Calculated properties

PBEsol run on Ti5Pd (P4/mmm) finished: formation enthalpy = -0.19 eV atom⁻¹
HSEsol run on rhombohedral AgErS2 (R-3m), on the lattice of KErS2 finished: magnetic moment = 0.75 μB per atom
LDA run on tetragonal ordered PbSe0.8Te0.2 (I4/mmm) finished: cell volume per atom = 28.1 A^3/atom
optPBE-vdW run on tetragonal CsRbBr2F2 (I4mm), at 3 GPa finished: cell volume per atom = 26.5 A^3/atom
r²SCAN run on tetragonal InGaAl2P4 (I-4) finished: static εr = 10.8
HISS run on orthorhombic SrZnInGe2 (Imm2) finished: theoretical energy band gap = 0.00 eV
r²SCAN run on Cu3PSe4 (P-43m), +1% biaxial strain in the (001) plane (remark: without LO-TO splitting) finished: ω_max(Γ) = 316 cm^-1
r²SCAN run on trigonal KGaPH (P3m1) (remark: without LO-TO splitting) finished: ω_max(Γ) = 1619 cm^-1
PBEsol run on orthorhombic RuPt5 (Cmmm), on the lattice of RuIr5 finished: near-Fermi-level density of states (DOS, window half-width ≈ 0.2 eV) = 1.405 states/eV per atom
PET-OMat-S (machine-learned potential) run on orthorhombic ErCoZn (Imma) finished: cell volume per atom = 16.5 A^3/atom
MACE-MPA-0 (machine-learned potential) run on monoclinic Cs2KCo3Se6 (C2/m), +1.2% biaxial strain in the (100) plane finished: frequency of the lowest Γ-point optical mode (negative values denote imaginary frequencies) = 40.19 cm^-1
r²SCAN+rVV10 run on Sc2GeSb2Te7 (P-3m1), +2% biaxial strain in the (0001) plane finished: strain energy per atom = 6.170 meV/atom, mean in-plane stress σ∥ (positive = tensile) = 1.567 GPa